Simulation summary

strontium magnesium tantalate (space group P-3m1)
functional: r2SCAN+rVV10
density ρ: 6.90 g/cm3
decomposition energy ΔEd (compound minus competing phases): 11 meV per atom
cohesive energy Ec: 6.70 eV atom⁻¹

Cu₂ZnSnSe₂S₂ (space group Fmm2)
functional: DFT (r2SCAN)
density ρ: 5.18 g/cm3
decomposition energy ΔEd (compound minus competing phases): 22 meV per atom
cohesive energy Ec: 3.44 eV atom⁻¹

BaZn₂O₃ (space group Cmc2₁)
functional: r2SCAN+rVV10
density ρ: 5.95 g/cm3
decomposition energy ΔEd (compound minus competing phases): 11 meV per atom
cohesive energy Ec: 4.45 eV atom⁻¹

Ca₃GeN₃ (space group R-3)
functional: DFT (r2SCAN)
density ρ: 3.45 g/cm3
decomposition energy ΔEd (compound minus competing phases): -2 meV per atom
cohesive energy Ec: 4.48 eV atom⁻¹

Si₂BAs (space group I-42d)
functional: r2SCAN+rVV10
density ρ: 3.65 g/cm3
decomposition energy ΔEd (compound minus competing phases): 8 meV per atom
cohesive energy Ec: 4.85 eV atom⁻¹

Ca₂NiIrI (space group P-6m2)
functional: DFT (r2SCAN)
density ρ: 6.10 g/cm3
decomposition energy ΔEd (compound minus competing phases): -9 meV per atom
cohesive energy Ec: 4.26 eV atom⁻¹

BaZrTe₃ (space group Pnma)
functional: DFT (r2SCAN)
density ρ: 5.91 g/cm3
decomposition energy ΔEd (compound minus competing phases): 11 meV per atom
cohesive energy Ec: 4.38 eV atom⁻¹

silicon(IV) oxide (space group P2₁2₁2₁)
functional: DFT (r2SCAN)
density ρ: 2.22 g/cm3
decomposition energy ΔEd (compound minus competing phases): 10 meV per atom
cohesive energy Ec: 6.46 eV atom⁻¹
measured: SiO2 (hexagonal): density 2650 kg/m³, or 2.65 g/cm³ (298 K); SiO2 (phase not stated): cohesive energy 445.8 kcal/mol (atomization enthalpy of polymeric solid)

NaAu3O4 (space group P21/c)
functional: DFT (r2SCAN)
density ρ: 9.83 g/cm3
decomposition energy ΔEd (compound minus competing phases): 16 meV per atom
cohesive energy Ec: 3.34 eV atom⁻¹

Ag₂HgSiSe₄ (space group I-4)
functional: r2SCAN+rVV10
density ρ: 6.20 g/cm3
decomposition energy ΔEd (compound minus competing phases): 20 meV per atom
cohesive energy Ec: 3.13 eV atom⁻¹

Ba3CaGa3 (space group P63/mmc)
functional: DFT (r2SCAN)
density ρ: 4.63 g/cm3
decomposition energy ΔEd (compound minus competing phases): 34 meV per atom
cohesive energy Ec: 2.80 eV atom⁻¹
Fermi-level density of states: 0.61 per eV per atom

Sr₃Al₈ (space group Immm)
functional: DFT (r2SCAN)
density ρ: 2.90 g/cm3
decomposition energy ΔEd (compound minus competing phases): 19 meV per atom
cohesive energy Ec: 3.36 eV atom⁻¹
Fermi-level density of states: 0.41 per eV per atom

Sc₂GeN (space group P6₃/mmc)
functional: DFT (r2SCAN)
density ρ: 4.78 g/cm3
decomposition energy ΔEd (compound minus competing phases): 100 meV per atom
cohesive energy Ec: 5.61 eV atom⁻¹
Fermi-level density of states: 0.27 per eV per atom

CdInPSe (space group R3m)
functional: DFT (r2SCAN)
density ρ: 5.15 g/cm3
decomposition energy ΔEd (compound minus competing phases): 19 meV per atom
cohesive energy Ec: 2.90 eV atom⁻¹

Zr₃SnO₈ (space group P-43m)
functional: DFT-PBEsol
density ρ: 6.48 g/cm3
decomposition energy ΔEd (compound minus competing phases): 39 meV per atom

MgSb (space group P4/nmm)
functional: DFT (r2SCAN)
density ρ: 4.74 g/cm3
decomposition energy ΔEd (compound minus competing phases): 205 meV per atom
cohesive energy Ec: 2.35 eV atom⁻¹
Fermi-level density of states: 0.20 per eV per atom

Th₅Ge₄Se (space group Immm)
functional: DFT (r2SCAN)
density ρ: 9.06 g/cm3
decomposition energy ΔEd (compound minus competing phases): 10 meV per atom
cohesive energy Ec: 5.90 eV atom⁻¹
Fermi-level density of states: 0.42 per eV per atom

CaAlTaO5 (space group C2/c)
functional: DFT (r2SCAN)
density ρ: 5.41 g/cm3
decomposition energy ΔEd (compound minus competing phases): 6 meV per atom
cohesive energy Ec: 6.80 eV atom⁻¹

SrRhBi2 (space group Immm)
functional: r2SCAN+rVV10
density ρ: 9.33 g/cm3
decomposition energy ΔEd (compound minus competing phases): 36 meV per atom
cohesive energy Ec: 3.79 eV atom⁻¹
Fermi-level density of states: 0.48 per eV per atom

BaZnGeSe₄ (space group Ama2)
functional: DFT (r2SCAN)
density ρ: 4.78 g/cm3
decomposition energy ΔEd (compound minus competing phases): -8 meV per atom
cohesive energy Ec: 3.62 eV atom⁻¹
measured: density 4.897 g/cm³ (orthorhombic, from X-ray cell)

RhGeTe (space group Pbca)
functional: r2SCAN+rVV10
density ρ: 8.55 g/cm3
decomposition energy ΔEd (compound minus competing phases): -60 meV per atom
cohesive energy Ec: 4.66 eV atom⁻¹

LuBiO3 (space group R3c)
functional: DFT (r2SCAN)
density ρ: 9.41 g/cm3
decomposition energy ΔEd (compound minus competing phases): 42 meV per atom
cohesive energy Ec: 5.56 eV atom⁻¹

In4SbTe3 (space group I4/mmm)
functional: DFT (r2SCAN)
density ρ: 6.77 g/cm3
decomposition energy ΔEd (compound minus competing phases): 84 meV per atom
Fermi-level density of states: 0.34 per eV per atom

Ca₃In₂O₆ (space group Pbam)
functional: DFT (r2SCAN)
density ρ: 5.08 g/cm3
decomposition energy ΔEd (compound minus competing phases): 28 meV per atom
cohesive energy Ec: 5.14 eV atom⁻¹

La₄GeP₂ (space group Cmcm)
functional: r2SCAN+rVV10
density ρ: 5.46 g/cm3
decomposition energy ΔEd (compound minus competing phases): 37 meV per atom
cohesive energy Ec: 5.35 eV atom⁻¹
Fermi-level density of states: 0.54 per eV per atom

diyttrium triselenide (space group Fddd)
functional: r2SCAN+rVV10
density ρ: 4.82 g/cm3
decomposition energy ΔEd (compound minus competing phases): -69 meV per atom
cohesive energy Ec: 5.55 eV atom⁻¹
measured: density 5.13 g/cm³

Ag₂In₂GeS₆ (space group Cc)
functional: r2SCAN+rVV10
density ρ: 4.67 g/cm3
decomposition energy ΔEd (compound minus competing phases): -1 meV per atom
cohesive energy Ec: 3.63 eV atom⁻¹
measured: density 4.6604 g/cm³ (monoclinic, calculated from X-ray cell, X-ray diffraction)

Hf8N5 (space group P-4m2)
functional: DFT (r2SCAN)
density ρ: 13.45 g/cm3
decomposition energy ΔEd (compound minus competing phases): 74 meV per atom
cohesive energy Ec: 7.30 eV atom⁻¹
Fermi-level density of states: 0.43 per eV per atom

HfTi₃N₄ (space group Cmmm)
functional: DFT (r2SCAN)
density ρ: 7.80 g/cm3
decomposition energy ΔEd (compound minus competing phases): 31 meV per atom
cohesive energy Ec: 6.85 eV atom⁻¹
Fermi-level density of states: 0.41 per eV per atom

BaMg2Si2 (space group I4/mmm)
functional: optB86b-vdW
density ρ: 3.41 g/cm3
decomposition energy ΔEd (compound minus competing phases): -12 meV per atom
Fermi-level density of states: 0.23 per eV per atom

Rh₂Pd₃ (space group R-3m)
functional: DFT (r2SCAN)
density ρ: 12.09 g/cm3
decomposition energy ΔEd (compound minus competing phases): 33 meV per atom
cohesive energy Ec: 4.60 eV atom⁻¹
Fermi-level density of states: 1.64 per eV per atom

Mn₂Pd₄InSb (space group P4/mmm)
functional: DFT (r2SCAN)
density ρ: 9.78 g/cm3
decomposition energy ΔEd (compound minus competing phases): 23 meV per atom
cohesive energy Ec: 3.98 eV atom⁻¹
Fermi-level density of states: 0.38 per eV per atom